Formula, Symmetry, System, Theory, Remark, Electronic density of states near the Fermi level (within about 0.4 eV) [states/eV per atom]
Ag3Au, P-6m2, "Pt(Au), dopant: Pt, 25%", r²SCAN, doubtful, 0.285
MoSi2Ti, Pmn21, "neutral Si(Ti), simulation box of 32 atoms", PBE, -, 0.582
TaMoN2, P-3m1, "C substituting for N, 25% C", LDA, -, 0.329
CuSbSr, P63/mmc, "Ge(Sb), on 1 of 8 sublattice sites", r²SCAN, -, 0.153